DFT results

| Crystal | Symmetry | System | Method | Remark | Result |
|---|---|---|---|---|---|
| Zn$_5$Mg$_3$O$_8$ | #6 | -1% uniaxial strain along [001] | DFT (LDA) | - | longest distance from O to its first shell of neighbours 1.970 Å; mean transverse strain 0.365 % |
| RuNbO4 | Cmmm | - | DFT-PBE | - | longest distance from O to its first shell of neighbours 2.044 Å |
| MgGeO3 | Cm | - | DFT-r2SCAN | doubtful: the result may have an error that comes from the set-up or the analysis | longest distance from O to its first shell of neighbours 2.149 Å |
| Zr$_2$BiKO$_6$ | #12 | +0.75% biaxial strain in the (010) plane | DFT-PBE | - | longest distance from O to its first shell of neighbours 2.108 Å; strain normal to the (010) plane -0.525 % |
| Zn$_2$Ga$_2$InAlO$_8$ | #6 | -0.5% uniaxial strain along [100] | DFT-PBEsol | - | longest distance from O to its first shell of neighbours 2.237 Å; mean transverse strain 0.185 % |
| LiInHf2O6 | Pmm2 | at 12 GPa | DFT-PBEsol | - | longest distance from O to its first shell of neighbours 2.374 Å; change in volume -12.47 % |
| Ruddlesden–Popper Ir$_2$Sr$_3$O$_7$ | #68 | +1% uniaxial strain along [100] | DFT-r2SCAN | - | longest distance from O to its first shell of neighbours 2.031 Å; mean transverse strain -0.341 % |
| alpha-FeSO4 | Cmcm | +1.2% uniaxial strain along [100] | DFT-PBE | - | longest distance from O to its first shell of neighbours 1.513 Å; mean transverse strain -0.524 % |